Calculated properties

amorphous Ga$_2$O$_3$, O atom (bonded to 4 Ga at 2.00 to 2.05 Å), defect-free, melt-quenched sample 4 by LAK on r2SCAN geometries (remark: such values missed their lab check; a learned potential made the glass) -> NQCC C_Q for ¹⁷O -1.12 MHz
amorphous In-Zn-O with In:Zn = 2:1, O atom (bonded to 3 In and 1 Zn at 1.98 to 2.47 Å), defect-free, melt-quenched sample 2 by r2SCAN with semicore states (remark: such values missed their lab check; a learned potential made the glass) -> NQCC C_Q for ¹⁷O 1.09 MHz
amorphous In-Ga-Zn oxide (In:Ga:Zn = 2:2:1), O atom (bonded to 2 In and 1 Ga; 3.22 Å from the defect) at interstitial H (charge -1; as a hydroxyl; nearest metals Ga at 2.3 Å, In at 2.7 Å, Ga at 2.9 Å, In at 2.9 Å and Ga at 2.9 Å) by DFT (r2SCAN) (remark: such values missed their lab check; a learned potential made the glass; metals trap two of the electrons, and in HSE06 such forms are almost never as stable as charge +1) -> NQCC C_Q for ¹⁷O -2.70 MHz, electric field gradient asymmetry parameter 0.82
amorphous In-Ga-Zn oxide (In:Ga:Zn = 4:1:1), O atom (bonded to 2 In and 1 Ga; 2.77 Å from the defect) at an O vacancy holding two H (charge 0; as two H on metals; the missing O was bonded to 4 In; nearest metals In at 2.2 Å, In at 2.2 Å, In at 2.2 Å, In at 2.3 Å and In at 3.7 Å) by DFT (r2SCAN) (remark: such values missed their lab check; a learned potential made the glass; includes a lasting rearrangement of the glass) -> NQCC C_Q for ¹⁷O 6.19 MHz, electric field gradient asymmetry parameter 0.34